DFT results

Substitutional Zn on the C site in 3C-SiC (q = +1, 3 unpaired spins, without phonon-carrier scattering) was studied in HSE06 (partly with r2SCAN force constants) + T-matrix and Boltzmann transport (remark: the same calculation in r2SCAN missed its lab check on dopants that give free carriers; the defect's scattering is probably a little low; leaves out scattering by the defect's spin or reorientation; may not be converged in the phonon mesh; rough, as it's largely extrapolated to long waves; from a small supercell, whose images affect the defect strongly), where its phononic thermal conductivity at room temperature with 1 × 10²¹ defects per cubic centimetre equals 78.1 W/(m K).